Task: estimate the r2SCAN+U result for the Ca₃Fe₃SbSi₂O₁₄ (101̄0) surface in P321, No. 150 (O-terminated, with Ca beneath).
Answer: surface energy 1.0 J/m2

Task: estimate the DFT-r2SCAN result for the Pt₂AuAl (100) surface in P4/mmm, No. 123 (terminated by half a plane of Pt, with AuAl beneath).
Answer: surface energy 1.7 J/m2

Q: What does DFT-r2SCAN give for the Sr₃Ga₄ (013) surface in Immm, No. 71 (terminated by half a plane of Sr, with Ga beneath)?
A: The surface energy is 0.8 J/m2.

Q: What does r2SCAN+rVV10 give for the ordered AgTe₀.₅S₁.₅ (100) surface in Cmc2₁, No. 36 (S-terminated, with Ag beneath)?
A: The surface energy is 0.2 J/m2.

Task: estimate the DFT-r2SCAN result for the L12 HfIr₃ (110) surface (terminated by half a plane of Ir, with HfIr beneath).
Answer: surface energy 3.0 J/m2

Q: What does DFT-r2SCAN give for the ordered Sn₀.₂₅Ge₀.₇₅O₂ (010) surface in Immm, No. 71 (terminated by 2 O, with SnGe₃O₄ beneath)?
A: The surface energy is 1.2 J/m2.

Task: estimate the r2SCAN+U result for the (110) surface of Ba3CoRu2O9 in Cmcm (ending in half a plane of Ba2Co2 over O).
Answer: surface energy 0.9 J/m2

Q: What does DFT-r2SCAN give for a (201̄)-oriented surface of heideite (FeTi₂S₄) (S-terminated, with Ti beneath)?
A: The surface energy is 0.9 J/m2.